Within DFT-LDA, a nanosheet of PbFeO₃ in R3̄ (1 monolayer) is found to have a net magnetic moment of 0.40 μB/atom.